First-principles data

TiCoCuNi [F-43m]
functional: GGA-PBEsol
heat of formation: -0.11 eV per atom

C6H28N6S6Pb2 [P-1]
functional: GGA-PBEsol
heat of formation: -0.27 eV per atom

Ti2NbB4 [Immm]
functional: GGA-PBEsol
heat of formation: -0.95 eV per atom

TiCo2P2 [I4/mmm]
functional: GGA-PBEsol
heat of formation: -0.88 eV per atom

Au6Pd2Sn3Sb [Pmm2]
functional: r²SCAN
remark: doubtful: it includes the strain energy of another functional's geometry
heat of formation: 0.10 eV per atom

Mn5Mo2 [I4/mmm]
functional: PET-OMat-S (machine-learned potential)
heat of formation: 0.11 eV per atom

MoP [P63/mmc]
functional: HSE
heat of formation: -0.69 eV per atom

NaBe4As2P [C2/m]
functional: SevenNet-0 (machine-learned potential)
heat of formation: -0.33 eV per atom

Ga4PBi3 [R3m]
functional: GGA-PBEsol
heat of formation: 0.03 eV per atom

CrCu4 [I4/m]
functional: MACE-MPA-0 (machine-learned potential)
heat of formation: 0.18 eV per atom

TaNbCo2Si4 [P-4m2]
functional: OFR2
heat of formation: -0.25 eV per atom

Ba2ZnAsSb [Cmc21]
functional: PET-OMAD-S (machine-learned potential)
heat of formation: -0.88 eV per atom

Pt4PdNi [Cmmm]
functional: GGA-PBEsol
heat of formation: 0.03 eV per atom

NiRuGe2 [P21/m]
functional: r²SCAN
heat of formation: -0.11 eV per atom

VMn [Imma]
functional: SCAN
remark: doubtful: it includes the strain energy of another functional's geometry
heat of formation: -0.11 eV per atom

Hg3SnZnTe5 [R3m]
functional: MS0
remark: doubtful: it includes the strain energy of another functional's geometry
heat of formation: -0.15 eV per atom

Al7P4Sb3 [R3m]
functional: GGA-PBEsol
heat of formation: -0.29 eV per atom

PtPdSn4 [P4/mmm]
functional: GGA-PBEsol
heat of formation: -0.45 eV per atom

Sn3HfSSe7 [Cm]
functional: mBEEF
remark: doubtful: it includes the strain energy of another functional's geometry
heat of formation: -0.58 eV per atom

Ca4BiS2Cl [I4/mmm]
functional: r²SCAN
heat of formation: -1.97 eV per atom

Sr2TiSnO6 [Pmm2]
functional: HSE
heat of formation: -2.75 eV per atom

WPt2S4Se2 [P3m1]
functional: rev-vdW-DF2
heat of formation: -0.41 eV per atom

CsKSnF6 [P312]
functional: LDA
remark: doubtful: it includes the strain energy of another functional's geometry
heat of formation: -2.91 eV per atom

CaGaAsO [P63mc]
functional: LDA
remark: doubtful: it includes the strain energy of another functional's geometry
heat of formation: -1.73 eV per atom

W2Se [C2/m]
functional: r²SCAN
remark: doubtful: it includes the strain energy of another functional's geometry
heat of formation: 0.12 eV per atom

MgLaScO4 [Aem2]
functional: r²SCAN
heat of formation: -3.41 eV per atom

Hg3Zn3SSe5 [P3m1]
functional: LDA
remark: doubtful: it includes the strain energy of another functional's geometry
heat of formation: -0.39 eV per atom

Ti2Co2Ag [P4/mbm]
functional: LDA
heat of formation: -0.32 eV per atom

Ti6N6TeS2 [P-31m]
functional: AM05
heat of formation: -1.47 eV per atom

wurtzite carborundum, started as wurtzite
functional: r2SCAN-L
heat of formation: -0.30 eV per atom
measured: SiC (β, cubic, F-43m): formation enthalpy -65.3 kJ/mol (298 K)

Tl2Cu2HfSe4 [C2/m]
functional: GGA-PBEsol
heat of formation: -0.64 eV per atom

Ga8P4As3Sb [P3m1]
functional: optPBE-vdW
heat of formation: -0.31 eV per atom